DFT results

RPBE ΔSCF on r2SCAN+rVV10 geometries predicts that a surface Co atom (bonded to 9 Co, and to Ge of the adsorbate; level with the adsorbate-free surface's top heavy atom) beside the adsorbed product of the step GeH4 → GeH3* + H* on uncovered (0001) face of cobalt (adsorption density 1.19 nm⁻²) (remark: its lab check passed, but had no case like this; its calibration, in a metal, may not carry over; the product may have lower forms; about the mean of a spin-split line) has a core-level Co 2p3/2 binding energy (from the Fermi level, calibrated to one measured line) of 778.13 eV.